Task: estimate the r2SCAN+rVV10 result for SnCdAg$_{2}$Se$_{3}$S (P1).
Answer: compression modulus 35 GPa

Task: estimate the HSE06 result for In$_{2}$GeSiSe$_{6}$ (P31m).
Answer: calculated band gap 1.53 eV